Calculated properties

| crystal | symmetry | system | theory | γ_surf [J m⁻²] |
|---|---|---|---|---|
| Zr2Be2I | P63/mmc | (0001) surface | r²SCAN | 0.48 |